Calculations on La5Ir2Cu (I4/mcm, no. 140) with DFT (r2SCAN) yield a total magnetic moment per atom of 0.13 Bohr magnetons per atom.

With r2SCAN+U, we obtain for MgNi2Fe3Sb(PO4)6 (P1) a total magnetic moment per atom of 0.03 Bohr magnetons per atom.

With r2SCAN+U, we obtain for Cu3CdFe4O12 (Im-3, no. 204) a total magnetic moment per atom of 0.00 Bohr magnetons per atom.

With r2SCAN+U, we obtain for CsPdPuCl6 (P312, no. 149) a total magnetic moment per atom of 0.33 Bohr magnetons per atom.

With r2SCAN+U+rVV10, we obtain for TlMgMnCl6 (P-3, no. 147) a total magnetic moment per atom of 0.00 Bohr magnetons per atom.

Calculations on MnAgGa2 (P4/mmm) with DFT (r2SCAN) yield a total magnetic moment per atom of 0.00 Bohr magnetons per atom.

Calculations on Mg6CrVO8 (P4/mmm, no. 123) with r2SCAN+U yield a total magnetic moment per atom of 0.06 Bohr magnetons per atom.

Calculations on Li8CoO5F (P1, no. 1) with r2SCAN+U yield a total magnetic moment per atom of 0.00 Bohr magnetons per atom.